Calculated properties

formula & symmetry & expt. & theory & remark & formation enthalpy [eV per atom] \\
\hline
alpha-Co₂SiO₄ & - & formation enthalpy -353 kcal/mol, or -2.19 eV/atom (single crystal, 298 K) & LDA & - & -1.7 \\
1T-TiSe2 & P-3m1 & - & BLYP & it relaxed far from the starting structure & -1.1 \\